Computed values

the reaction Al(CH3)3Cl* + MoCl4* → Al(CH3)2Cl* + Mo(CH3)Cl4* on Mo(321) / RPBE//rev-vdW-DF2 (remark: the barrier may be far too high, as the path may not begin at the reactant's lowest pose; only an estimate, as no saddle converged; further bonds break past the saddle) / activation barrier from the separately adsorbed reactants 1.75 eV
the reaction Cu(hfac)(vtms)* + O* → Cu(CF3C(O)CC(CF3)O)(vtms)* + OH* on Cu(111), hfac: hexafluoroacetylacetonate, vtms: vinyltrimethylsilane, SiC5H12 / r2SCAN+rVV10//rev-vdW-DF2 (remark: the same calculation in rev-vdW-DF2 missed its lab check) / activation barrier from the separately adsorbed reactants 1.27 eV
CH₃C(C)C(CH₃)CHO* + O* -> CH₃C(C)C(CH₃)CO* + OH* on Ru (10-15) / optB88-vdW//rev-vdW-DF2 (remark: the same calculation in rev-vdW-DF2 missed its lab check) / activation barrier from the separately adsorbed reactants 1.88 eV
the reaction Ti(CH3)Br3* + H* → TiBr3* + CH4* on Al-terminated Al3Ti(110) / rev-vdW-DF2 (remark: this method missed its lab check) / activation barrier from the separately adsorbed reactants 0.95 eV
RhHF₅* + H* -> RhF₅* + H₂* on Rh (111) / optB88-vdW//rev-vdW-DF2 (remark: the same calculation in rev-vdW-DF2 missed its lab check; only an estimate, as no saddle converged) / activation barrier from the separately adsorbed reactants 0.57 eV
CHCHO* + O* -> CHCO* + OH* on W (110) / RPBE//rev-vdW-DF2 / activation barrier from the separately adsorbed reactants 2.14 eV
reaction Ir(hfac)* + H* → Ir* + Hhfac* on Ir(211), Hhfac: hexafluoroacetylacetone (enol), hfac: hexafluoroacetylacetonate / rev-vdW-DF2 (remark: this method missed its lab check; the saddle is only one stage's, and another may be higher; DFT didn't follow the whole path) / activation barrier from the separately adsorbed reactants 1.69 eV
the reaction MoO2Cl2* + SiCl3* → MoO2Cl* + SiCl4* on Mo/Si-terminated tetragonal MoSi2(110) / rev-vdW-DF2 (remark: this method missed its lab check) / activation barrier from the separately adsorbed reactants 0.78 eV
the reaction HfCl4* + H* → HfCl3* + HCl* on Si-terminated HfSi(210) (axes b < c < a) / rev-vdW-DF2 (remark: this method missed its lab check; a reactant or product has no intact minimum) / activation barrier from the separately adsorbed reactants 2.08 eV
reaction Si₂H₆* + I* → SiH₃SiH₂* + HI* on Si-terminated TaSi₂(10-12) / rev-vdW-DF2 (remark: this method missed its lab check; an adsorbate has partly split; the surface itself rearranges) / activation barrier from the separately adsorbed reactants 1.32 eV
the reaction Co(acac)* + O* → Co* + CH3C(O)2CHC(CH3)O* on Co(0001), acac: acetylacetonate / r2SCAN+rVV10//rev-vdW-DF2 (remark: the same calculation in rev-vdW-DF2 missed its lab check; only an estimate, as no saddle converged) / activation barrier from the separately adsorbed reactants 1.25 eV
reaction Ti(N(CH3)2)2(CH3)Cl* + H* → Ti(N(CH3)2)2Cl* + CH4* on Al-terminated γ-TiAl(110) / optB88-vdW//rev-vdW-DF2 (remark: the same calculation in rev-vdW-DF2 missed its lab check) / activation barrier from the separately adsorbed reactants 1.29 eV
reaction NH₂* + O* → NH* + OH* on Si-terminated C54-TiSi₂(111) / RPBE//rev-vdW-DF2 (remark: the surface itself rearranges) / activation barrier from the separately adsorbed reactants 1.15 eV